Simulation summary

With r²SCAN, we obtain for an In atom occupying a Pd lattice site in SnPdAg$_{2}$ (space group P$\bar{6}$m2) (1 of 9 replaced) a cell parameter a of 3.043 Å, a lattice constant c of 9.449 Å, an average nearest-neighbor distance at the 12-coordinate dopant site of 2.938 Å and a change in average atomic volume of 0.867 %.